Calculated properties

DFT (r2SCAN) gives LaBiAl2O6 (space group R3, no. 146) ((0001) in-plane biaxial strain of +1%) (remark: without LO-TO splitting) an ω_max(Γ) of 734 cm-1.
rev-vdW-DF2 predicts that NS (space group P21/c, no. 14) (remark: without LO-TO splitting) has an ω_max(Γ) of 903 cm-1.
MACE-MPA-0+D3(BJ) (machine-learned potential) predicts that K5AuAs2 (space group R-3m, no. 166) (remark: without LO-TO splitting) has an ω_max(Γ) of 199 cm-1.
PET-OMAD-S (machine-learned potential) predicts that VTa2Nb2 (space group C2/m, no. 12) (remark: without LO-TO splitting) has an ω_max(Γ) of 194 cm-1.
DFT (PBEsol) gives TiZrNi (space group I4mm, no. 107) (remark: without LO-TO splitting) an ω_max(Γ) of 265 cm-1.
DFT (PBEsol) predicts that Rb2PbCd2Te4 (space group C2/m, no. 12) (lattice parameters set to Rb2PbCd2Se4 values) (remark: without LO-TO splitting) has an ω_max(Γ) of 178 cm-1.
DFT (r2SCAN) predicts that ScPtSn (space group F-43m) (remark: without LO-TO splitting) has an ω_max(Γ) of 219 cm-1.
SG4 gives alpha-VIr ([100] axis strained uniaxially by -1.5%) (remark: without LO-TO splitting) an ω_max(Γ) of 352 cm-1.
PET-OMat-S (machine-learned potential) predicts that Cs2LaBiS4 (space group P2/m) (remark: without LO-TO splitting) has an ω_max(Γ) of 246 cm-1.
EAM (force field) predicts that MoSi2-type AlAu2 (space group I4/mmm) (remark: without LO-TO splitting) has an ω_max(Γ) of 225 cm-1.
MACE-MPA-0 (machine-learned potential) predicts that YTiNO2 (space group I212121, no. 24) (remark: without LO-TO splitting) has an ω_max(Γ) of 803 cm-1.
DFT (r2SCAN) predicts that Nb2TiSiC4 (space group P3m1, no. 156) (under +4.5% shear between [1-100] and [0001]) (remark: without LO-TO splitting) has an ω_max(Γ) of 734 cm-1.
optB88-vdW predicts that La2ZnSi (space group Fm-3m, no. 225) (remark: without LO-TO splitting) has an ω_max(Γ) of 202 cm-1.
DFT (PBEsol) predicts that ordered Rb0.5Li0.5I (space group Cmcm, no. 63) (remark: without LO-TO splitting) has an ω_max(Γ) of 318 cm-1.
AM05 gives HfRe (space group Pm-3m, no. 221) (remark: without LO-TO splitting) an ω_max(Γ) of 176 cm-1.
SOGGA11 predicts that ZrSiC2 (space group P3m1, no. 156) (pressurized to 10 GPa) (remark: without LO-TO splitting) has an ω_max(Γ) of 825 cm-1.